{"compound": "Mn2Co2SiGe", "space_group": "P-3m1", "system": "2/2 superlattice", "method": "DFT (LDA)", "calculated band gap Eg [eV]": 0.00}
{"compound": "Mn2CoNi", "space_group": "Cmmm", "method": "rev-vdW-DF2", "calculated band gap Eg [eV]": 0.00}
{"compound": "ZrSiO4 (zirconium orthosilicate)", "space_group": "I4_1/amd", "method": "DFT-r2SCAN", "remark": "doubtful", "effective mass of electrons [m_e]": 3.60}
{"compound": "Cr2Co2SiGe", "space_group": "P-3m1", "system": "2/2 superlattice", "method": "DFT-PBEsol", "calculated band gap Eg [eV]": 0.00}
{"compound": "Zr2Ge", "space_group": "I4/mcm", "method": "DFT-PBEsol", "elastic modulus C33 [GPa]": 243.5, "elastic modulus C44 [GPa]": 110.2, "ω_max(Γ) of the simulation cell [cm-1]": 267.7, "Voigt-Reuss-Hill Poisson ratio ν_VRH": 0.218, "polycrystalline P-wave velocity [km s⁻¹]": 5.862, "isotropic aggregate VS [km s⁻¹]": 3.520}
{"compound": "BaPtGaSnGe", "space_group": "Aem2", "system": "1/1 superlattice", "method": "DFT-PBEsol", "mean atomic volume [Å³/atom]": 22.9}
{"compound": "Ga2S2Te", "space_group": "I41md", "method": "DFT (LDA)", "mean atomic volume [Å³/atom]": 24.4}
{"compound": "Cr3Si-type trimolybdenum silicide", "method": "PBEsol+DMFT", "max. long-lived d moment (PM state) [μ_B]": 0.084, "maximum instantaneous local moment of a d shell [μ_B]": 1.740, "quasiparticle mass enhancement factor m*/mb": 1.094}
{"compound": "Pt2InGaSi2", "space_group": "P2_1/m", "system": "2/2 superlattice", "method": "DFT-r2SCAN", "D(E) averaged from about 0.4 eV below to about 0.4 eV above EF [states/eV per atom]": 0.304}
{"compound": "B19 TiAu martensite", "method": "DFT-HSE06", "calculated band gap Eg [eV]": 0.00}
{"compound": "CoIrAl2", "space_group": "P4/mmm", "system": "2 + 2 superlattice", "method": "DFT-PBEsol", "theoretical density [g/cm^3]": 10.25, "avg. NN distance rNN [Å]": 2.508, "lattice parameter a [Å]": 2.924, "lattice constant c [Å]": 11.56, "mean interatomic distance between cobalt and its 8 nearest neighbouring atoms [Å]": 2.475, "mean interatomic distance between iridium and its 8 nearest neighbouring atoms [Å]": 2.573}
{"compound": "LaYTa2O8", "space_group": "Cm", "system": "2 + 2 superlattice", "method": "DFT-PBEsol", "heat of formation [eV atom⁻¹]": -3.29}